Computed values

GGA-PBEsol predicts that Y2Zn3 in Cmcm has a magnetic moment of 0.00 μB/atom.

r2SCAN+rVV10 predicts that Ge3Te2Se in P-3m1 has a bulk modulus of 59 GPa.

r2SCAN+rVV10 predicts that tribarium diarsenate in R-3m has a density of 5.67 g/cm³, an energy above competing phases of -184 meV/atom and a cohesive energy of 5.33 eV/atom. When it is measured, the density is 5.6 g/cm³ (trigonal).

GGA-PBEsol gives the (001) ZrTiC surface in Imma a surface energy of 2.03 J/m2.

r2SCAN+rVV10 gives Ba2Ag2ThSe5 in C2/m a density of 6.51 g/cm³, an energy above competing phases of -7 meV/atom and a cohesive energy of 4.71 eV/atom.

Meep, on r2SCAN gives Nb2Cr3Al in R-3m a contrast of the mask's dense lines of 92.1 % and a mask's difference in best focus between two pitches of 13.7 nm.

Boltzmann equation in r2SCAN+U gives Cu2NiO2 in C2/c a share of the lattice thermal conductivity that is tunnelling between modes at 300 K by the Boltzmann equation in r2SCAN+U of 4.00 % and a mean width of the phonons, as a share of their frequency, at 300 K by the Boltzmann equation in r2SCAN+U of 1.70 %.

r2SCAN+rVV10 predicts that the (210) B2 burnt lime surface (remark: perhaps lowered by a distortion) has a surface energy of 0.95 J/m2. Measurements on CaO (Fm-3m) find a mean surface energy of 1.31 J/m² (heat of solution).

r²SCAN gives the (111) surface of Pr3Sn5 in Cmcm a surface energy of 0.58 J/m2.

r2SCAN+rVV10 gives Na2MgSnS4 in C2 a magnetic moment of 0.00 μB/atom.

r2SCAN+rVV10 predicts that the (101) Er2GaS surface in Cmcm has a work function of 3.40 eV.

r²SCAN predicts that ordered Mg0.75Zn0.25Se in I-42m has a magnetic moment of 0.00 μB/atom.

r²SCAN predicts that Cs2LiIr(CN)6 in Fm-3m has a formation energy of -0.32 eV/atom.

r²SCAN gives Sr3Ge2N2 in P2_1/m a shear modulus of 33 GPa and a Young's modulus of 83 GPa.

r2SCAN+rVV10, for the best-conducting or the mean polarisation predicts that Sc6SbSe4 in Cmcm (remark: above a zero of ε1 at 2.11 eV that is too damped to count) has an energy of the lowest plasmon for the best-conducting or the mean polarisation of 17.54 eV.

r²SCAN gives KCu2NbSe4 in Ama2 an electronic permittivity by r2SCAN of 5.93.

r²SCAN gives La3Mg4Si4 in Immm (remark: the magnetic order is undecided) a largest atomic moment of 0.05 μB, a magnetisation of 0.02 T and a size of the spin polarisation at Fermi level of 21 %.

r²SCAN predicts that A15 Mo3Ge has a shear modulus of 128 GPa and a Young's modulus of 329 GPa.

r2SCAN+rVV10 predicts that HgZnTeS in R3m has a formation energy of -0.41 eV/atom.

r2SCAN+rVV10 gives TlSe-type thallium indium sulfide a bulk modulus of 35 GPa.

Boltzmann equation in r2SCAN+rVV10 gives In2GeSe in I-42d a share of the lattice thermal conductivity that is tunnelling between modes at 300 K by the Boltzmann equation in r2SCAN of 2.00 %, a ratio of the best direction's lattice thermal conductivity to the worst's at 300 K by the Boltzmann equation in r2SCAN of 1.05, a lattice thermal conductivity in its worst direction at 300 K by the Boltzmann equation in r2SCAN of 6.21 W/(m K), a mean width of the phonons, as a share of their frequency, at 300 K by the Boltzmann equation in r2SCAN of 1.60 % and a mean lattice thermal conductivity in r2SCAN with dispersion forces at 300 K of 6.43 W/(m K).

r²SCAN predicts that Mg6Cd3In in P2_1/m has a spin polarisation of the current, negative for the minority spin of 0.00 %, a lowest plasma frequency of any direction of 4.72 eV, a highest plasma frequency of any direction of 5.78 eV, a resistivity times mean free path of 15.9 10⁻¹⁶ Ω m², a resistivity times mean free path, along the best axis of 13.5 10⁻¹⁶ Ω m² and a resistivity times mean free path, along the worst axis of 19.3 10⁻¹⁶ Ω m².

Boltzmann equation in PET-MAD, on a structure that the potential relaxed and DFT didn't predicts that Ga4TiO8 in C2/m (temperature: 300, grain: 20) has a share of the lattice thermal conductivity that is tunnelling between modes at 300 K by the Boltzmann equation in a learned potential of 7.81 %, a share of the heat-carrying phonons' scattering that is by four-phonon collisions at 300 K by the Boltzmann equation in a learned potential of 9.5 %, a free path beyond which half of the heat is carried at 300 K by the Boltzmann equation in a learned potential of 19.2 nm, a lattice thermal conductivity along a at 300 K by the Boltzmann equation in a learned potential of 3.88 W/(m K), a lattice thermal conductivity along b at 300 K by the Boltzmann equation in a learned potential of 13.54 W/(m K) and a lattice thermal conductivity along c at 300 K by the Boltzmann equation in a learned potential of 4.83 W/(m K).

TASK gives Sr2La2O5 in Cmcm a computed band gap of 4.50 eV.